First-principles data

Q: What does r2SCAN meta-GGA give for an O atom (bonded to 2 Ga; 3.69 Å from the defect) at an O vacancy (charge 0; the missing O was bonded to 3 In; nearest metals In at 1.8 Å, In at 2.0 Å, In at 2.0 Å, Ga at 3.2 Å and In at 3.6 Å) in amorphous InGaO_x (In/Ga = 1/1) (remark: such values missed their lab check; a learned potential made the glass)?
A: The quadrupole coupling C_Q of ¹⁷O is -5.51 MHz and the field-gradient asymmetry η is 0.69.